compound & space group & method & remark & bulk modulus B [GPa] \\
\hline
orthorhombic ZnZr$_{2}$NiIn & Cmmm, #65 & PET-OMat-S (machine-learned potential) & - & 107 \\
CdHgI4 & P-4m2 & DFT-LDA & - & 17 \\
tetragonal PbSiGe$_{2}$ & P$\bar{4}$m2, #115 & r2SCAN meta-GGA & doubtful: differences from other cells or methods may come from unequal k-meshes, smearings or other settings & 58 \\
WNbO4 & Cmmm & CHGNet 0.3.0 (machine-learned potential) & doubtful: it relaxed to a cell whose proportions differ from the given one's by over 8% & 162 \\
trigonal InGaAlP$_{3}$ & P3m1, #156 & PET-OMAD-S (machine-learned potential) & - & 74 \\
orthorhombic In$_{3}$GaNAs$_{3}$ & Pmm2, #25 & DFT (PBEsol) & - & 70 \\
Li2SrMgP2O8 & P-3 & DFT (PBE) & - & 89 \\
Al2Co & P4/mmm & DFT-LDA & - & 141 \\